First-principles data

RPBE//rev-vdW-DF2 run on reaction Ru(CH2C(CH)CH2)(cymene)* → Ru(cymene)* + CH2C(CH)CH2* on Ru(0001), cymene: p-cymene finished: barrier height from the adsorbed reactant to the transition state = 0.36 eV
RPBE//rev-vdW-DF2 run on CH2CHCC* dissociation to CHCHCC* + H* at the (321) surface of molybdenum finished: barrier height from the adsorbed reactant to the transition state = 0.63 eV